Simulation summary

| Formula | System | Functional | Remark | Result |
|---|---|---|---|---|
| bare GaAs(110) surface | N atom (bonded to 2 C and Si) of intact adsorbed SiMe2(NMe2)2, surface coverage 0.74 nm⁻² | HSE06 ΔSCF on r2SCAN+rVV10 geometries | its lab check passed, but had no case like this | N 1s binding energy (referenced to the vacuum level of the adsorbate-free surface, calibrated to one measured line) 403.83 eV |
| β-Si$_3$N$_4$(0001) surface with 6.0 OH and 6.0 NH groups per nm² | N atom (in C8H25N4Ti; bonded to 2 C and Ti; one of 3 alike) of reacted Ti(NMe2)4 (turned into C8H25N4Ti (with H from the slab, on O)), surface coverage 0.67 nm⁻² | r2SCAN ΔSCF on r2SCAN+rVV10 geometries | its lab check passed, but had no case like this; the surface is metastable, as it has a lower form; other products may be lower | N 1s binding energy (referenced to the vacuum level of the adsorbate-free surface, calibrated to one measured line) 402.91 eV; E$_B$(N 1s) − E$_B$(substrate N 1s) 0.08 eV; N 1s CLS in the initial-state approximation, relative to the substrate peak 0.01 eV; core-hole screening contribution to the N 1s BE shift relative to the substrate signal 0.07 eV |
| amorphous ZrO2 between TiN(001) electrodes with 5.2 more O per nm² | N atom (bonded to 1 N at 1.41 Å and 4 Ti at 2.02 to 2.26 Å; 2.7 Å from the defect's centre; in the electrode's outer plane) at interstitial O (2.3 Å into the electrode from the electrode's outer plane) in a stack | PBEsol ΔSCF on r2SCAN geometries | atoms' shifts narrowly missed their lab check; one small model of the interface; includes a wider rearrangement of the stack; atoms move off their sites | N 1s XPS peak position in binding energy (E$_F$ = 0, calibrated to one measured peak) 398.16 eV; N 1s BE shift vs. the mean BE inside the defect-free electrode 0.67 eV; initial-state N 1s CLS vs. the mean electrode-interior line without the defect 0.47 eV; final-state shift ΔE$_{final}$(N 1s) from the defect-free electrode-interior average 0.20 eV |
| amorphous InGaZnO4 with 6.9 OH per nm² | N atom (in C6H18N3Ta; bonded to 2 C and Ta; N-C 1.46 Å, N-Ta 1.94 Å) of the adsorbed product of the step O-H* + O-Ta(NMe2)4* → (O)2Ta(NMe2)3* + HNMe2 (earlier: Ta(NMe2)5 binds at O-H and loses NMe2 as HNMe2), coverage 0.86 per nm² | r2SCAN ΔSCF on r2SCAN+rVV10 geometries | its lab check passed, but had no case like this; one small patch, and a learned potential made the glass; the surface is metastable, as it has a lower form; the product may have lower forms | N 1s binding energy (referenced to the vacuum level of the adsorbate-free surface, calibrated to one measured line) 403.92 eV |
| bare Cu$_2$O(111) surface | N atom (bonded to 2 C, and to Cu of the surface) of intact adsorbed pyridine, surface coverage 0.81 nm⁻² | PBEsol ΔSCF on r2SCAN+rVV10 geometries | its lab check passed, but had no case like this; another termination may be more stable; the surface is metastable, as it has a lower form; includes a rearrangement of the slab; less sure, as electrons probably drifted into a level that the hole pulls down | N 1s binding energy (referenced to the vacuum level of the adsorbate-free surface, calibrated to one measured line) 405.52 eV |
| TiN(001)–amorphous Ta$_2$O$_5$–TiN(001) junction | N atom (bonded to 5 Ti at 2.07 to 2.14 Å; in the electrode's outer plane) in a stack | PBEsol ΔSCF on r2SCAN geometries | atoms' shifts narrowly missed their lab check; one small model of the interface | N 1s XPS peak position in binding energy (E$_F$ = 0, calibrated to one measured peak) 396.84 eV; ΔE$_B$(N 1s) relative to the mean line inside the electrode -0.55 eV; N 1s core-level shift in the initial-state approximation, referenced to the mean line inside the electrode -0.45 eV; final-state (screening) contribution to the N 1s binding-energy shift, referenced to the electrode-interior average -0.10 eV |
| Ge(100)-(2×1):H with H–Ge–Ge–H dimers | N atom (in C4H13N2Si; bonded to 2 C and Si; one of 2 alike) of the adsorbed product of the step Ge-H* + SiH(NMe2)3 → Ge-SiH(NMe2)2* + HNMe2, surface coverage 0.78 nm⁻² | PBEsol ΔSCF on r2SCAN+rVV10 geometries | its lab check passed, but had no case like this; the product may have lower forms | N 1s binding energy (referenced to the vacuum level of the adsorbate-free surface, calibrated to one measured line) 402.99 eV |
| bare AlN(10$\bar{1}$0) surface | surface N atom (bonded to 3 Al, and to Hf of the adsorbate; level with the adsorbate-free surface's top heavy atom) beside intact adsorbed Hf(NMe2)4, surface coverage 0.59 nm⁻² | PBEsol ΔSCF on r2SCAN+rVV10 geometries | its lab check passed, but had no case like this; partly dissociated, with a bond stretched by over 18% | N 1s binding energy (referenced to the vacuum level of the adsorbate-free surface, calibrated to one measured line) 401.14 eV; E$_B$(N 1s) − E$_B$(substrate N 1s) -0.21 eV |
| clean, dimerized Si$_{0.5}$Ge$_{0.5}$(100) with p(2x2) dimer buckling | N atom (bonded to 2 C and Si) of intact adsorbed SiMe2(NMe2)2, surface coverage 0.82 nm⁻² | r2SCAN ΔSCF on r2SCAN+rVV10 geometries | its lab check passed, but had no case like this; one random arrangement of the alloy; at best metastable, as a reacted form is lower | N 1s binding energy (referenced to the vacuum level of the adsorbate-free surface, calibrated to one measured line) 404.52 eV |
| OH-terminated m-ZrO$_2$($\bar{1}$11) (4.5 bridging OH nm⁻²) | N atom (in C7H12NZr; bonded to 2 C and Zr, and to Zr of the surface) of the adsorbed product of the step O-Zr(C5H5)(NMe2)2* → O-ZrH(C5H5)(NMe2)* + MeN=CH2 (earlier: ZrCp(NMe2)3 binds at O-H and loses NMe2 as HNMe2), surface coverage 0.75 nm⁻² | PBEsol ΔSCF on r2SCAN+rVV10 geometries | its lab check passed, but had no case like this; the product may have lower forms | N 1s binding energy (referenced to the vacuum level of the adsorbate-free surface, calibrated to one measured line) 402.75 eV |
| TiN(111) with a complete NH monolayer at the would-be N positions | surface N atom (bonded to H and 3 Ti, and to Hf of the adsorbate; donating an H bond to F; level with the adsorbate-free surface's top heavy atom; one of 3 alike) beside intact adsorbed HfF4, surface coverage 1.08 nm⁻² | RPBE ΔSCF on r2SCAN+rVV10 geometries | its lab check passed, but had no case like this; an idealized termination | N 1s core-level binding energy (CLBE, Fermi-level reference, aligned to one measured peak) 396.70 eV; E$_B$(N 1s) − E$_B$(substrate N 1s) -0.52 eV |
| α-cristobalite SiO$_2$(101) slab with single (Q3) silanols at a coverage of 4.9 nm⁻² | N atom (in C8H17FeN2; bonded to 2 C and Fe; accepting an H bond from O; one of 2 alike) of the adsorbed product of the step O-H* + Fe(iPr-amd)2 → O-Fe(iPr-amd)* + HiPr-amd (iPr-amd = N,N'-diisopropylacetamidinato), surface coverage 0.61 nm⁻² | PBEsol ΔSCF on r2SCAN+rVV10 geometries | its lab check passed, but had no case like this; the product may have lower forms; less sure, as electrons probably drifted into a level that the hole pulls down | N 1s binding energy (referenced to the vacuum level of the adsorbate-free surface, calibrated to one measured line) 403.36 eV |
| metal-insulator-metal stack of monoclinic (010) HfO$_2$ with (001) TiN electrodes and an additional oxygen dose of 7.5 × 10¹⁴ atoms/cm² | N atom (bonded to 5 Ti at 1.95 to 2.42 Å; 2.9 Å from the defect's centre; 0.3 Å into the electrode from the electrode's outer plane) at O on N's site (0.3 Å into the electrode from the electrode's outer plane) in a stack | r2SCAN ΔSCF | atoms' shifts narrowly missed their lab check; one small model of the interface | N 1s XPS peak position in binding energy (E$_F$ = 0, calibrated to one measured peak) 396.13 eV; N 1s BE shift vs. the mean BE inside the defect-free electrode -0.93 eV |
| amorphous Al2O3 on amorphous InGa3Zn2O8 | added N atom (bonded to 1 H at 1.02 Å, 1 Ga at 1.88 Å, 1 Zn at 1.96 Å and 1 Al at 2.01 Å; 0.5 Å into the amorphous InGa3Zn2O8 from the interface) at N on O's site with added H (charge 0; 1.0 Å into the amorphous InGa3Zn2O8 from the interface) in a stack | HSE06 ΔSCF | atoms' shifts narrowly missed their lab check; one small model of the interface | N 1s BE vs. amorphous InGa$_3$Zn$_2$O$_8$ VBM (calibrated to one measured line) 394.79 eV |
| pristine monoclinic HfO$_2$($\bar{1}$11) | N atom (in C2H6N; bonded to 2 C, and to Hf of the surface; N-C 1.45 to 1.46 Å, N-surface Hf 2.14 Å) of the adsorbed product of the step Hf(NMe2)3* → Hf(NMe2)2* + NMe2* (earlier: Hf(NMe2)4 dissociates at its bond to NMe2), surface coverage 0.76 nm⁻² | r2SCAN ΔSCF on r2SCAN+rVV10 geometries | its lab check passed, but had no case like this; the product may have lower forms | N 1s binding energy (referenced to the vacuum level of the adsorbate-free surface, calibrated to one measured line) 402.14 eV |
| bare Mo(110) | N atom (in C4H11NSi; bonded to 2 C and Si, and to Mo of the surface) of reacted SiH3(NEt2) (split into C4H11NSi (on Mo) and 2 × H (on Mo)), coverage 0.89 per nm² | RPBE ΔSCF on r2SCAN+rVV10 geometries | its lab check passed, but had no case like this; other products may be lower | N 1s core-level binding energy (CLBE, Fermi-level reference, aligned to one measured peak) 399.03 eV |
| hydroxylated hexagonal (wurtzite) ZnO(10$\bar{1}$0) with terminal OH at 3.0, bridging OH at 3.0 and H$_2$O at 3.0 per nm² | N atom (in C8H25HfN4; bonded to 2 C and Hf; one of 3 alike) of reacted Hf(NMe2)4 (turned into C8H25HfN4 (with H from the slab, on O)), surface coverage 0.75 nm⁻² | PBEsol ΔSCF on r2SCAN+rVV10 geometries | its lab check passed, but had no case like this; other products may be lower | N 1s binding energy (referenced to the vacuum level of the adsorbate-free surface, calibrated to one measured line) 402.42 eV |
| clean cubic TaN(100) in a distorted geometry | N atom (bonded to 2 C and Si, and to Ta of the surface; one of 2 alike) of intact adsorbed SiH2(NEt2)2, surface coverage 0.65 nm⁻² | PBEsol ΔSCF on r2SCAN+rVV10 geometries | its lab check passed, but had no case like this; the thin slab distorts; the surface is metastable, as it has a lower form; the slab is probably too thin, so it may be 0.4 eV off; the hole is probably overscreened in this small cell | N 1s core-level binding energy (CLBE, Fermi-level reference, aligned to one measured peak) 399.93 eV; E$_B$(N 1s) − E$_B$(substrate N 1s) 1.29 eV |
| adsorbate-free Pd(111) | N atom (in H6NSi3; bonded to 3 Si, and to Pd of the surface) of reacted trisilylamine (split into H6NSi3 (on Pd) and 3 × H (on Pd)), surface coverage 0.95 nm⁻² | PBEsol ΔSCF on r2SCAN+rVV10 geometries | its lab check passed, but had no case like this; other products may be lower | N 1s core-level binding energy (CLBE, Fermi-level reference, aligned to one measured peak) 397.23 eV |
| bare NiAl(110) surface | N atom (bonded to 2 H and C, and to Al of the surface) of intact adsorbed EtNH2, surface coverage 1.08 nm⁻² | r2SCAN ΔSCF on r2SCAN+rVV10 geometries | its lab check passed, but had no case like this | N 1s core-level binding energy (CLBE, Fermi-level reference, aligned to one measured peak) 400.25 eV |
| amorphous SiO$_2$/amorphous InGaZnO$_4$ heterostructure | added N atom (bonded to 1 H at 1.02 Å and 3 In at 2.14 to 2.18 Å; 1.2 Å into the amorphous InGaZnO4 from the interface) at an O vacancy with added NH (charge 0; 1.6 Å into the amorphous InGaZnO4 from the interface) in a stack | PBEsol ΔSCF on HSE06 geometries | atoms' shifts narrowly missed their lab check; one small model of the interface | N 1s BE vs. amorphous InGaZnO$_4$ VBM (calibrated to one measured line) 396.30 eV |
| Si(100)-(2×1), with one NH2 and one H on each dimer, and every NH2 on the same side of the row | surface N atom (bonded to 2 H and Si, and to Ga of the adsorbate; donating an H bond to N; 0.1 Å below the adsorbate-free surface's top heavy atom) beside intact adsorbed GaMe3, coverage 0.85 per nm² | PBEsol ΔSCF on r2SCAN+rVV10 geometries | its lab check passed, but had no case like this | N 1s binding energy (referenced to the vacuum level of the adsorbate-free surface, calibrated to one measured line) 402.90 eV |
| nitrided 4H-SiC(11$\bar{2}$0)/SiO$_2$ stack | N atom (bonded to 3 Si at 1.75 to 1.77 Å; 5.1 Å from the defect's centre; 0.9 Å into the 4H-SiC from the interface) at interstitial H (charge -1; 3.5 Å into the amorphous SiO2 from the interface) in a stack | PBEsol ΔSCF on HSE06 geometries | atoms' shifts narrowly missed their lab check; one small model of the interface | N 1s core-electron binding energy (CEBE) from the 4H-SiC VBM, with one-line calibration to experiment 396.37 eV |
| adsorbate-free Ta(110) | N atom (bonded to 2 C and Si, and to Ta of the surface; one of 2 alike) of intact adsorbed SiMe2(NMe2)2, surface coverage 0.81 nm⁻² | r2SCAN ΔSCF on r2SCAN+rVV10 geometries | its lab check passed, but had no case like this; at best metastable, as a reacted form is lower | N 1s core-level binding energy (CLBE, Fermi-level reference, aligned to one measured peak) 399.99 eV |